First-principles data

1. SnSi2N4 (P21/m), (010) surface, 6.1 Å film: r2SCAN E_vac − E_CBM 5.09 eV
2. tetragonal hafnium oxide, (100) surface plane, thickness t = 9.0 Å: r2SCAN E_vac − E_CBM 1.69 eV; vs measured: HfO2 (phase not stated): electron affinity 2.7 eV
3. ordered Sn0.5Ge0.5Sb2Te4 (C2/m), isolated sheet, 2-layer-thick film: PBE E_vac − E_CBM 3.98 eV
4. AlBN2 (P3m1), (11-20) surface, 7.1 Å film: vdW-DF-cx E_vac − E_CBM 2.92 eV
5. Rb2Se3 (Cmc2_1), (110) surface plane, thickness t = 12.5 Å: PBE+D3 E_vac − E_CBM 2.63 eV
6. diamond (carbon), (111) surface plane, 12.3 Å thick hydrogen-passivated film: PBEsol E_vac − E_CBM 0.80 eV
7. copper(I) sulfide, (001)-oriented film, with a thickness of about 8 Å: HSE06 E_vac − E_CBM 3.10 eV
8. bismuth telluride (R-3m), isolated sheet, 3-layer-thick film: HSE06 E_vac − E_CBM 4.37 eV; vs measured: Bi2Te3 (R-3m): electron affinity 5.2 eV
9. ordered PdTe0.5SeS0.5, isolated sheet: PBEsol (remark: doubtful) E_vac − E_CBM 4.11 eV
10. 1T-platinum diselenide, isolated sheet, 1-layer: rev-vdW-DF2 E_vac − E_CBM 4.58 eV
11. ordered Ge0.5Sn0.5O2 (P2_1/c), (001) surface plane, thickness t = 7.7 Å: r²SCAN+D3(BJ)-ATM E_vac − E_CBM 5.86 eV
12. ordered In0.4Ga0.4Al0.2Sb (R3m), (11-20) surface plane, thickness t = 4.5 Å: PBE E_vac − E_CBM 3.79 eV
13. scandium oxide (C2/m), (100) surface plane, thickness t = 5.6 Å: PBEsol E_vac − E_CBM 2.59 eV
14. ordered Hg0.8Zn0.2S (R3m), (11-20) surface plane, thickness t = 4.2 Å: PBE E_vac − E_CBM 4.32 eV
15. BiScSb2Se6, Mn substitutional on Sc in a sheet, 1/4 substitution: HSE06 (remark: doubtful) E_vac − E_CBM 5.69 eV
16. WMoO6 (Pmc21), sheet, 2 layers: LAK (remark: doubtful) E_vac − E_CBM 8.06 eV
17. cadmium telluride, (110) surface plane, thickness t = 9.1 Å: PBE E_vac − E_CBM 3.93 eV; vs measured: CdTe (F-43m): electron affinity 4.28 eV (p-type)
18. GaIn3N3As (P3m1), (11-20) surface plane, thickness t = 5.4 Å: r²SCAN+rVV10 E_vac − E_CBM 4.70 eV
19. ordered Mg0.5Zn0.5O (P3m1), (11-20) surface plane, thickness t = 8.2 Å: PBE+D3(BJ) E_vac − E_CBM 3.63 eV
20. BiSbTe3 (C2/m), isolated sheet, 1-layer: HSE06@PBE E_vac − E_CBM 4.03 eV
21. Sn3TiS7Se (Cm), isolated sheet, 1-layer: PBEsol E_vac − E_CBM 6.05 eV
22. platinum disulfide (P-3m1), isolated sheet, 4-layer-thick film: LDA E_vac − E_CBM 5.18 eV
23. AlGaInN3 (P3m1), (11-20) surface plane, thickness t = 6.6 Å: LDA E_vac − E_CBM 4.70 eV
24. ordered AlP0.75As0.25 (Cm), (010) surface plane, thickness t = 5.9 Å: rSCAN E_vac − E_CBM 5.23 eV
25. silica, (110)-oriented film, ≈12 Å thick, O → Se substitution at the outermost O sites: PBE+D3(BJ) E_vac − E_CBM 3.89 eV
26. Ta2O5 (Cmmm), (010) surface, 19.7 Å film: revPBE E_vac − E_CBM 4.34 eV; vs measured: Ta2O5 (phase not stated): electron affinity 3.3 eV
27. SnSSe (Pmn2_1), isolated sheet, 2-layer-thick film: HSE06 E_vac − E_CBM 5.14 eV
28. GaInNAs (P3m1), (11-20) surface plane, thickness t = 5.6 Å: PBE E_vac − E_CBM 4.56 eV
29. BiSb3 (R3m), (11-20) surface plane, thickness t = 8.8 Å: PBE+D3 E_vac − E_CBM 3.96 eV
30. AgCuBr2 (R3m), (11-20) surface, 8.4 Å film: HSEsol E_vac − E_CBM 4.03 eV
31. IGZO (R3m), (11-20) surface plane, thickness t = 8.3 Å: PBE E_vac − E_CBM 4.61 eV
32. In4TeSeS2 (Pm), sheet, 2 layers: rev-vdW-DF2 (remark: doubtful) E_vac − E_CBM 4.62 eV